Simulation summary

r2SCAN+rVV10 predicts that La2AgAlTe5 in Cmc2_1, No. 36 has an electron density-of-states effective mass of 2.0 m0, an effective DOS Nc (T = 300 K) of 6.8e+19 cm^-3, an energy distance from the lowest conduction band to the next of 0.00 eV, a hole effective mass of 0.96 m0, a hole DOS mass mdh of 1.5 m0 and an effective valence band density of states (300 K) of 4.6e+19 cm^-3.
r2SCAN gives ZrCrPt6 in P4/mmm, No. 123 a formation energy per atom of -0.72 eV per atom.
r2SCAN predicts that RhPt2Zn4 in I4/mmm, No. 139 has a shortest Pt–Zn bond length of 2.59 Å and a shortest Rh–Zn bond length of 2.59 Å.
r2SCAN+rVV10 predicts that Ba3Pd2P2 in Immm, No. 71 has an unscreened Drude plasma energy of 1.96 eV, a lowest principal unscreened plasma frequency of 0.69 eV, a lowest plasmon energy of 9.69 eV, a solar absorptance αs (opaque) of 61 %, a luminous transmittance T_lum for a 10 nm thin film of 35 % and a width of the photon-energy range with hyperbolic dispersion of 0.33 eV.
r2SCAN+rVV10 gives BaAs2Se4 in Cc, No. 9 a shear modulus of elasticity of 9.9 GPa, a modulus of elasticity in tension of 26.1 GPa, a Poisson's ratio σ of 0.32, a density ρ of 5.00 g/cm3, a bulk modulus of 20.8 GPa and a Ranganathan–Ostoja-Starzewski anisotropy index of 1.4.
r2SCAN+U gives RbNaUBr6 in P-31c, No. 163 a distance to the convex hull of 11 meV atom⁻¹ and a density ρ of 3.82 g/cm3.
r2SCAN predicts that Ti8C4N3 in C2/m has a theoretical band gap Eg of 0.00 eV.
r2SCAN+U+rVV10 gives C4H12Cu3Mo2N2O10 in P-1 a shear modulus of elasticity of 25.8 GPa, a modulus of elasticity in tension of 66.8 GPa, a Poisson's ratio σ of 0.29, a density ρ of 3.58 g/cm3, a bulk modulus of 51.5 GPa and a Ranganathan–Ostoja-Starzewski anisotropy index of 0.87.